First-principles data

According to harmonic transition-state theory on RPBE//rev-vdW-DF2, the COOH* → CO* + OH* step on the Al-terminated (110) facet of γ-TiAl has a log10 of the rate constant of the forward reaction in s⁻¹ at 200 °C of 13.0, a log10 of the rate constant of the forward reaction in s⁻¹ at 300 °C of 13.1, a log10 of the rate constant of the forward reaction in s⁻¹ at 400 °C of 13.1 and a log10(k_rev/s⁻¹) at 300 °C, per site at unit coverages of -0.1.
At the harmonic transition-state theory on optB88-vdW//rev-vdW-DF2 level, the H-transfer step from adsorbed SiH2 to the Ir(211) surface, SiH2* → SiH* + H* (remark: the same calculation in rev-vdW-DF2 missed its lab check on barriers; the saddle is mainly another motion than the bond's breaking) shows a log10 of the rate constant of the forward reaction in s⁻¹ at 200 °C of 11.6, a log10 of the rate constant of the forward reaction in s⁻¹ at 300 °C of 11.8, a log10 of the rate constant of the forward reaction in s⁻¹ at 400 °C of 11.9 and a log10(k_rev/s⁻¹) at 300 °C, per site at unit coverages of -1.5.
According to harmonic transition-state theory on optB88-vdW//rev-vdW-DF2, the H-transfer step from adsorbed CHCOH to the Co(0001) surface, CHCOH* → CHCO* + H* (remark: the same calculation in rev-vdW-DF2 missed its lab check on barriers) has a log10 of the rate constant of the forward reaction in s⁻¹ at 200 °C of 4.6, a log10 of the rate constant of the forward reaction in s⁻¹ at 300 °C of 6.1, a log10 of the rate constant of the forward reaction in s⁻¹ at 400 °C of 7.2, a log10(k_rev/s⁻¹) at 300 °C, per site at unit coverages of 2.7 and a base-10 logarithm of the reactive sticking coefficient at 300 °C of 0.0.
At the harmonic transition-state theory on rev-vdW-DF2 level, the dissociation of SiCl3N(C(CH3)(NCH(CH3)2))(CH(CH3)2)* into SiCl2N(C(CH3)(NCH(CH3)2))(CH(CH3)2)* and Cl* on Co/Si-terminated CoSi(100) (remark: this method missed its lab check on barriers; a lower, chelated state may have been missed) shows a log10 of the rate constant of the forward reaction in s⁻¹ at 200 °C of 7.6, a log10 of the rate constant of the forward reaction in s⁻¹ at 300 °C of 8.5 and a log10 of the rate constant of the forward reaction in s⁻¹ at 400 °C of 9.2.